DFT results

Crystal; Space group; Case; Method; Remark; Result
Al4InP5; R3m; in the InGa4P5 lattice; DFT (PBEsol); -; theoretical smallest valence-to-conduction band gap at the same k-point 1.999 eV
CoMo; Pm-3m; -; HSE12s; not the ground state; "average DOS within approximately ±0.2 eV of the Fermi level 0.588 states/eV per atom; spin polarization near the Fermi level 2.58 %; largest atomic spin magnetic moment 2.131 Bohr magnetons"
Cu2InTa; Fm-3m; -; DFT (r2SCAN); -; ΔE_f 0.19 eV atom⁻¹
GeNb2SiTa2; P4mm; in the Ta2Zr2GeSi lattice; DFT (PBEsol); -; theoretical VBM–CBM gap 0.00 eV
GaInOs; I4mm; -; PET-OMat-S (machine-learned potential); -; wavenumber of the lowest-lying optical phonon at the Brillouin zone centre (negative if imaginary) 112.8 cm^-1
Ag2CoO4Si; I-42m; -; hybrid DFT (HSE06); doubtful; theoretical VBM–CBM gap 1.39 eV
PtSi2; Fm-3m; -; DFT-LDA; -; average DOS within approximately ±0.4 eV of the Fermi level 0.312 states/eV per atom
CdHgS2; C2; +2.4% biaxial strain in the (010) plane, other dimensions held; HSE12; -; theoretical VBM–CBM gap 1.95 eV
TiVW; I4mm; -; RPA@r2SCAN; -; ΔE_f 0.05 eV atom⁻¹
Mg2Si; P-62m; -; hybrid DFT (HSE06); -; average DOS within approximately ±0.2 eV of the Fermi level 0.173 states/eV per atom
delafossite CuInO2; R-3m; +3.6% shear deformation between [0001] and [1-100]; SOGGA; -; wavenumber of the lowest-lying optical phonon at the Brillouin zone centre (negative if imaginary) 123.2 cm^-1
C2FeN2Se2; C2/m; -; OFR2; not the ground state; magnetic moment 0.57 μB per atom